Calculated properties

Q: What does r2SCAN meta-GGA give for Y2ZnSnGe (Pmmn)?
A: The ⟨V_Bader⟩(Y) is 17.2 Å^3, the ⟨V_Bader⟩(Zn) is 18.5 Å^3, the ⟨V_Bader⟩(Sn) is 35.1 Å^3 and the ⟨V_Bader⟩(Ge) is 34.0 Å^3.

Task: estimate the r2SCAN meta-GGA result for YCo2Al2 (No. 139).
Answer: ⟨V_Bader⟩(Y) 15.3 Å^3, ⟨V_Bader⟩(Co) 23.1 Å^3 and ⟨V_Bader⟩(Al) 9.8 Å^3